First-principles data

formula & symmetry & case & theory & largest spin moment on one atom [μB] \\
\hline
F6 Ni1 Sn1 & R$\bar{3}$ & pressurized to 10 GPa & PBEsol+U & 1.780 \\